DFT results

Ru₇Pt in P4/mmm, #123; SevenNet-0 (machine-learned potential); atomic volume: 14.2 Å3/atom